Computed values

Compound  Symmetry  Case  Functional  Remark  Result
NaBe4As3  R-3m  neutral As vacancy (8-fold site), 32-atom cell, from the pure elements  DFT (r2SCAN)  -  formation energy 2.94 eV
hexagonal Bi$_{2}$MnZr$_{3}$Sc$_{3}$  P$\bar{6}$2m, No. 189  -  DFT (r2SCAN)  -  formation energy -0.43 eV/atom
tetragonal Al$_{4}$Ag  I4/mmm, No. 139  -  WC  doubtful  density of states within about 0.4 eV of the Fermi level 0.343 states/eV per atom
monoclinic Sn$_{3}$Si$_{3}$CGe$_{5}$  Cm, No. 8  -  DFT (PBEsol)  -  density of states within about 0.4 eV of the Fermi level 0.073 states/eV per atom
orthorhombic ordered Cs$_{0.75}$Na$_{0.25}$Te  Immm, No. 71  -  WC  doubtful: it includes the strain energy of another functional's geometry  formation energy -0.89 eV/atom
orthorhombic KFr$_{3}$Br$_{4}$  Cmmm, No. 65  -  LAK  -  mean electron effective mass 0.35 m_e
LaZrSbO6  P312  (11-20) surface, 8.1 Å film  HSE12s  -  computed smallest direct gap 4.528 eV
TiMoCN  P63mc  neutral N vacancy, 32-atom cell, from the pure elements  DFT (r2SCAN)  -  formation energy 2.32 eV
orthorhombic Al$_{4}$Cu$_{2}$NiRh  Amm2, No. 38  neutral Al-site vacancy (site 2 of 2), supercell of 32 atoms  hybrid DFT (HSE06)  -  density of states within about 0.4 eV of the Fermi level 0.256 states/eV per atom
orthorhombic BiRh$_{6}$Mg$_{5}$  Cmmm, No. 65  -  hybrid DFT (HSE06)  doubtful: it includes the strain energy of another functional's geometry  formation energy -0.66 eV/atom
Tl2Au4S3  Pmmn  neutral S-on-Au antisite (site 1 of 2), 36-atom cell, from the pure elements  r²SCAN+D3(BJ)  -  formation energy 1.26 eV
ZrPtSe2Te2  P3m1  neutral Te vacancy (site 4 of 4), 36-atom cell  r²SCAN+rVV10  doubtful  density of states within about 0.4 eV of the Fermi level 0.293 states/eV per atom
trigonal ZrSc$_{2}$N$_{3}$  P$\bar{3}$m1, No. 164  Ti replacing Zr, 1 in every 4 substituted  BEEF-vdW  -  substitution energy 0.38 eV
Pb4SnTe5  Immm  (100) surface, 4.5 Å film  DFT-LDA  -  ionization energy 4.76 eV
TlCuTiSe3  P21/m  -  hybrid DFT (HSE06)  -  median energy of the optical transitions 3.688 eV
ZnIn5As5Sb  Fmm2  far pair  MACE-MPA-0 (machine-learned potential)  -  interaction energy of the pair (negative for attraction) 0.247 eV
V6IrGe  Pm-3  neutral V-on-Ge antisite, 32-atom cell, from the pure elements  r²SCAN+SOC  -  formation energy 0.87 eV
tetragonal TiZrSi  I4/mmm, No. 139  -  DFT (PBEsol)  -  computed band gap 0.00 eV
ordered PdIn$_{0.5}$Al$_{0.5}$  -  film, in (110) orientation,, ~9 Å thick, outermost Al replaced by Ga  hybrid DFT (HSE06)  -  work function 4.57 eV
cubic SnTa$_{3}$  Pm$\bar{3}$n, No. 223  -  HISS  -  density of states within about 0.4 eV of the Fermi level 0.716 states/eV per atom
triclinic Sn$_{4}$InNi$_{2}$Y$_{4}$  P$\bar{1}$, No. 2  neutral Sn-site vacancy (3-fold site), supercell of 33 atoms  SOGGA11  -  density of states within about 0.4 eV of the Fermi level 0.524 states/eV per atom
rhombohedral BaNa$_{4}$As$_{2}$  R$\bar{3}$m, No. 166  neutral Ba-on-Na antisite defect (11-fold site), supercell of 28 atoms  DFT (PBEsol)  doubtful  net spin moment of the cell 0.173 μB; largest spin moment on one atom 0.008 μB
hexagonal SrKSb  P6$_{3}$/mmc, No. 194  (11$\bar{2}$0) surface, 11.5 Å thick film  DFT (PBEsol)  -  surface energy 0.49 J/m2
monoclinic AlGa$_{3}$Sc$_{2}$N$_{6}$  C2/m, No. 12  (100) surface, 13.6 Å thick film  mBEEF  -  computed band gap 1.40 eV